compound, system, functional, remark, result
gas-phase oxidative addition NbHCp2 + SiH2Cl2 → NbH(SiH2Cl)Cp2Cl, -, PBE0-D3(BJ)//ωB97X-D3(BJ), the same calculation in ωB97M-V missed its lab check on transition metals' reaction enthalpies; an atom bridges the metal and another atom in the product, H(products) − H(reactants) at 298 K -137.9 kJ/mol
adsorbed SiH2Cl2 on Si-terminated Mo3Si(110) carrying 17.0 pre-adsorbed O per nm², surface cell area 1.35 nm², optB88-vdW//rev-vdW-DF2, the same calculation in rev-vdW-DF2 missed its lab check on clean surfaces; the surface itself rearranges; the layer rearranges into a lower form than its reference; it may split as it lands; an adsorbed state may be short-lived; the search may have missed a lower arrangement of the layer; may include a further rebuilding of the surface; it binds differently on the clean surface, adsorption energy relative to that on the clean surface (positive = destabilized) 0.91 eV
amorphous In-Zn oxide (In:Zn = 1:3), O atom (of those within 4 Å) whose 1s level changes most at an O vacancy holding one H (charge +1), DFT-r2SCAN, such values missed their lab check; a learned potential made the glass; some sites aren't minima in HSE06; some sites include a lasting rearrangement of the glass, "site-averaged magnitude of C_Q for ¹⁷O (21 sites) 2.89 MHz; minimum magnitude of the ¹⁷O quadrupolar coupling constant C_Q over 21 sites 1.16 MHz; ¹⁷O NMR quadrupolar coupling magnitude abs(C_Q), highest of 21 sites 5.04 MHz; 1σ width of the distribution of oxygen-17 quadrupolar coupling (C_Q) magnitudes over 21 sites 1.00 MHz; 4-site mean of the magnitude of C_Q = eQV_zz/h for O-17 bound to 2 In and 2 Zn 3.44 MHz; 10-site mean of the magnitude of C_Q = eQV_zz/h for O-17 bound to 1 In and 3 Zn 2.80 MHz"
amorphous ternary oxide containing indium and zinc in a mole ratio of 1 to 2, "O atom (bonded to 1 In and 3 Zn; 2.96 Å from the defect) at an O vacancy holding one H (charge -1; as H on metal; the missing O was bonded to 2 In and 2 Zn; nearest metals In at 1.9 Å, Zn at 2.1 Å, Zn at 2.1 Å, In at 2.2 Å and Zn at 3.5 Å)", LAK on r2SCAN geometries, "such values missed their lab check; a learned potential made the glass; it may ionize in a larger cell; metals trap two of the electrons, and in HSE06 such forms are almost never as stable as charge +1", oxygen-17 quadrupolar coupling C_Q 1.25 MHz
elemental silicon, "Ge_Si-Se_Si pair, N↑ − N↓ equivalent to 0 μB at q = +2 and 1 μB at q = +1", DFT-HSE06, such values missed their lab check, 0 K emission peak width (FWHM) for capture of a CBM electron by the +2 charge state 0.07 eV; free-to-bound emission linewidth at 0 K (hole capture in charge state +1) 0.07 eV
C diffusion along the Σ13 (510)[001] symmetric tilt grain boundary in bcc Mo, -, DFT-r2SCAN, this method missed its lab check, "activation enthalpy of diffusion in the [001] direction, including any defect formation enthalpy 1.56 eV; activation enthalpy of diffusion in the [1-50] direction, including any defect formation enthalpy 3.11 eV; change in diffusion activation energy from bulk to boundary (direction of lowest activation energy) 0.24 eV; minimum Qgb plus segregation energy, relative to lattice diffusion -2.41 eV"
gas-phase dissociative ionization e⁻ + BMe2Ph → BMePh + CH3⁺ + 2 e⁻, -, B2GP-PLYP-D3(BJ)//ωB97X-D3(BJ), not checked against measurements, minimum energy thermochemically required for the reaction at 0 K 14.10 eV
"amorphous mixed oxide of indium, gallium and zinc in the atomic proportions 10:1:1", "In atom (bonded to 6 O at 2.08 to 2.60 Å), quenched sample no. 6, free of defects", HSE06 on r2SCAN geometries, "such values missed their lab check, which had only other elements; a learned potential made the glass; the sign means little, as η is near 1", ¹¹⁵In C_Q -213 MHz